FeTi2S4 in C2/m (+3% biaxial strain in the (001) plane, other dimensions held) was studied in DFT (PBEsol) (remark: doubtful), where its ΔE vs. the undeformed cell equals 21.97 meV/atom. Within DFT (PBEsol), HfCu in Cm is found to have a computed band gap E_g of 0.00 eV. Within RPBE, MgZnSnGeO6 in R3 (at 2 GPa) is found to have a CBM effective mass of 0.27 mₑ. SbInNi₂O₆ in R3 (+3% (0001) biaxial strain) was studied in HSE03, where its computed band gap E_g equals 2.20 eV. Within DFT (PBEsol), CuGaSSe in Cc (at 8 GPa) is found to have a lattice parameter along the a axis of 7.466 Å, a cell parameter along the b axis of 7.466 Å, a cell parameter along the c axis of 6.403 Å, a density of 5.561 g/cm³, a mean nearest-neighbour (NN) spacing of 2.237 Å and a minimum first-shell distance around S of 2.186 Å. ordered Ba₀.₅Ca₀.₅TiO₃ in Amm2 (+2% (001) biaxial strain) was studied in DFT (PBE), where its CBM effective mass equals 0.88 mₑ. Cr₃NiAs₄ in P-3m1 was studied in r2SCAN meta-GGA, where its atomic volume equals 16.4 Å³ per atom. corundum-type Mg₄Ta₂O₉ in P-3c1 was studied in DFT (PBE), where its E_f equals -2.82 eV per atom. Pb₃Si₅ in C222 was studied in SevenNet-l3i5 (machine-learned potential), where its frequency of the lowest Γ-point optical mode (negative values denote imaginary frequencies) equals -69.74 cm-1. chalcopyrite MgGeAs₂ was studied in r2SCAN+D3(BJ), where its CBM effective mass equals 0.11 mₑ. CdHgZnS₃ in P3m1 (+6.75% shear, axes [1-100] and [11-20]) was studied in DFT (PBEsol), where its ΔE vs. the undeformed cell equals 7.413 meV/atom and its shear stress equals 1.527 GPa. Within GFN1-xTB (tight binding), NbMo₃S₈ in Imm2 (-1% (001) biaxial strain) is found to have a N(E) within ~0.4 eV of E_F of 0.327 states/eV per atom. Within DFT (PBEsol), a sheet of TaMoS4 (+3% biaxial strain in its plane) is found to have a N(E) within ~0.2 eV of E_F of 0.406 states/eV per atom. Ru₂Co₂CuAl₃ in P2/m (+1.5% (001) biaxial strain) was studied in SevenNet-0 (machine-learned potential), where its atomic volume equals 12.9 Å³ per atom. ordered ScIn₀.₅Ga₀.₅Se₃ in R3 was studied in DFT (PBEsol), where its C13 equals 50.85 GPa, its C33 equals 96.80 GPa, its C44 equals 21.48 GPa, its VRH Poisson's ratio equals 0.355, its isotropic aggregate V_P equals 4.339 km s⁻¹ and its polycrystalline shear wave velocity equals 2.059 km s⁻¹. ζ′-Au₅Sn (-1.5% (0001) biaxial strain) was studied in PET-OMat-S (machine-learned potential), where its ΔE vs. the undeformed cell equals 2.496 meV/atom and its average in-plane normal stress (+ tensile, − compressive) equals -1.460 GPa. Within PET-OMAD-S (machine-learned potential), Ga3AlPAs3 in Amm2 (-1.6% uniaxial strain along [010]) is found to have an atomic volume of 21.9 Å³ per atom. Within SevenNet-l3i5+D3(BJ) (machine-learned potential), Sr₂SiCO₆ in R32 is found to have a bulk modulus of 59 GPa. A 2D slab of MoS₂ (in-plane ε_xx = ε_yy = -0.8%) was studied in DFT (PBEsol), where its electron affinity χ equals 4.04 eV. ordered Cd₀.₅Zn₀.₅S in P-4m2 was studied in PET-OMat-S (machine-learned potential), where its frequency of the lowest Γ-point optical mode (negative values denote imaginary frequencies) equals 69.32 cm-1. Within PET-MAD-S 1.6 (machine-learned potential), Pt₄Pd in R-3m is found to have a bulk modulus of 205 GPa. WMo3S8 in Pmm2 (+2% biaxial strain in the (010) plane, other dimensions held) was studied in r2SCAN+D3(BJ), where its computed band gap E_g equals 0.66 eV. Within DFT (PBE), rhombohedral KIO₃ (R3 symmetry before relaxation) is found to have an E_f of -0.89 eV per atom. Experimentally, KIO3 (monoclinic) has a formation enthalpy of -121.5 kcal/mol (298 K). Within DFT (PBEsol), Au₃Se₂ in P-42₁m is found to have an E_f of 0.15 eV per atom.